DFT results

crystal	space group	case	method	calculated bandgap [eV]
BaPtTeS6	P-31m	-	MS2	0.00
double perovskite Cs2NaScCl6	-	-	r2SCANh	5.28
In5GaP2As4	P4mm	-	HSE12s	0.00
C3H6N8O	P21/c	at 1 GPa	DFT-LDA	3.06